a single Al atom adsorbed on Mg(0001) was studied in r2SCAN+rVV10, where its shortest adatom–Mg bond length at the saddle point of the hop with the lowest activation energy equals 2.87 Å, its saddle-point height over the outermost atom of the clean surface, lowest-energy hopping path equals 2.15 Å and its absolute Hirshfeld spin moment of the adatom at the saddle point of the easiest hop equals 0.00 Bohr magnetons.